{"formula": "α-cristobalite SiO₂(101) with 4.9 Q3 silanols (single Si-OH) per nm²", "case": "reaction O-Fe(C5H5)* + H2S → O-Fe(SH)* + CpH (co-reactant's ligand exchange; following O-H* + FeCp2 → O-Fe(C5H5)* + CpH; the grafted Fe is bonded to one O and one OH of the surface), surface supercell of 1.63 nm²", "xc": "r²SCAN+rVV10", "TS distance between the H and C atoms that become bonded [Å]": 1.48, "TS distance between the Fe and S atoms that become bonded [Å]": 2.41, "R(S-H) in the transition-state geometry, bond broken [Å]": 1.61, "TS bond length r(Fe–C), shortest of 5 bonds broken in the reaction [Å]": 2.22, "TS bond length r(Fe–C), longest of 5 bonds broken in the reaction [Å]": 3.04, "lower bound on ν_imag at the transition state [1/cm]": 816}